PBEsol run on (11-20) Co₄NiAl₃ surface in R3m, 3.9-Å-thick slab finished: E_vac − EF = 4.28 eV
HSE06 run on (100) Ni₃Sn surface in I4/mmm, 5.6-Å-thick slab finished: E_vac − EF = 4.52 eV
LDA run on (110) IrNi₄Zn₅ surface in P4/mmm, 4.1-Å-thick slab finished: E_vac − EF = 4.58 eV
r²SCAN run on Fe2Pt2Ni5, (100) film, about 12 Å thick (on the ordered crystal's own axes), with Pd for the outermost Ni finished: E_vac − EF = 4.93 eV
PBEsol run on (001) TiNb₄ surface in C2/m, 8.3-Å-thick slab finished: E_vac − EF = 3.74 eV
optB88-vdW run on CaCuSn in P-62m, (10-10) surface, 12.7 Å film finished: E_vac − EF = 2.49 eV
r2SCAN+D3(BJ)-ATM run on SnSb3Te6, Se substituting for Te (site 3 of 6) in a sheet, 1 in 12 finished: E_vac − EF = 4.93 eV
PBEsol run on (10-10) Sc₂C surface in P-3m1, 8.5-Å-thick slab finished: E_vac − EF = 2.74 eV
r²SCAN run on (110) Ta₄WMo₅ surface in P4/mmm, 4.5-Å-thick slab finished: E_vac − EF = 4.57 eV
HSE06 run on (100) BaMg₂AgZn surface in I4mm, 6.8-Å-thick slab finished: E_vac − EF = 3.05 eV
HSE06 run on (311) cubic Ca₂Sn surface in Fm-3m, 11.3-Å-thick slab finished: E_vac − EF = 3.31 eV
BEEF-vdW run on (100) AgCu₅ surface in Cmmm, 10.9-Å-thick slab finished: E_vac − EF = 4.65 eV